First-principles data

Crystal & Symmetry & Case & Theory & HSE06 conduction band offset relative to CdTe [eV] & HSE06 valence band offset (hole barrier) from CdTe [eV] & Barrier height min(Φ_e, Φ_h) from CdTe at the HSE06 level [eV] \\
\hline
BiGaO3 & Pnma, no. 62 & (100) surface plane, against: CdTe & band alignment (HSE06, as a correction to r²SCAN+U+rVV10) & 1.83 & 0.61 & 0.61 \\